DFT results

Within r²SCAN, the MgRh2Sn (110) surface in Fm-3m is found to have a surface energy of 1.37 J/m2.
The (21-34) surface of Sc3GaO6 in R-3 was studied in r²SCAN, where its surface energy equals 1.44 J/m2.
the YFe2Al (0001) surface in R-3m was studied in r²SCAN, where its surface energy equals 1.69 J/m2.
Within r²SCAN, the (11-22) surface of Ti2Mn3Si in P63/mmc is found to have a surface energy of 2.16 J/m2.
Within r²SCAN, the YCo2In (001) surface in Pmma is found to have a surface energy of 0.90 J/m2.
the YMnAl (110) surface in Imma was studied in r²SCAN, where its surface energy equals 1.42 J/m2.
Within r²SCAN+rVV10, the Li2HgSnSe4 (001) surface in I-42m is found to have a surface energy of 0.47 J/m2.
The (131) surface of VCr2C2 in Cmcm (no spin) was studied in PBEsol, where its surface energy equals 2.73 J/m2.
The (40-1) surface of Sc2Mn3Al in C2 was studied in r²SCAN, where its surface energy equals 1.63 J/m2.
Within r²SCAN, the Magnéli phase V5O9 (10-2) surface is found to have a surface energy of 0.93 J/m2.
Within r²SCAN, the ZrFe5Si3 (10-1) surface in P21/m is found to have a surface energy of 2.10 J/m2.
the CuPt-ordered GaAlAs2 (01-18) surface was studied in r²SCAN, where its surface energy equals 0.79 J/m2.
the ZnAl2Se2S2 (100) surface in C2 was studied in r²SCAN, where its surface energy equals 0.60 J/m2.
the ZnAlON (012) surface in Pmc21 was studied in r²SCAN (remark: may be polar), where its surface energy equals 1.91 J/m2.
the Ni2TiIn (311) surface in Fm-3m (NM calculation) was studied in r²SCAN, where its surface energy equals 1.98 J/m2.
Within r²SCAN, the Li4Sr3Ge2N6 (001) surface in C2/m is found to have a surface energy of 1.00 J/m2.